Al2GaBP4 (Imm2); HSE06 (remark: doubtful: it includes the strain energy of another functional's geometry); ΔEf: -0.06 eV atom⁻¹
Ir5Mo (Cmmm); PET-OMat-S (machine-learned potential); ΔEf: -0.22 eV atom⁻¹